Simulation summary

crystal & case & functional & remark & result \\
\hline
low-cristobalite SiO₂(101) (single-silanol coverage: 4.9 nm⁻²) & band of the rock of CH3 bonded to N (the 2nd highest in wavenumber of 3 such; one mode per cell) at the reacting site after the step O-H* + Mo(NtBu)2(NMe2)2 → O-Mo(NtBu)2(NMe2)* + HNMe2, lateral cell size 1.6 nm² & PBEsol & such values missed their lab check in r2SCAN+rVV10; the product may have lower forms & harmonic frequency 1092 1/cm \\
Si & Zn–F complex (Zn_Si–Fᵢ), charge +1, C1 symmetry, local vibrational mode: the only one, mainly a stretch of Si-F & PBEsol at r2SCAN's lattice & - & harmonic mode frequency ω (64-site supercell, Brillouin zone sampled at one point) 711 1/cm \\